At the N12 level, a neutral C interstitial (C_i) in Si6CGe5 in #6 (supercell size: 24 atoms, reference: pure elements) (remark: doubtful: it includes the strain energy of another functional's geometry) shows a formation energy of 0.60 eV.
At the r²SCAN level, a neutral Cr-on-Si antisite (CrSi) in niobium chromium silicide Nb2Cr3Si in #166 (supercell size: 24 atoms, reference: pure elements) shows a formation energy of 2.34 eV.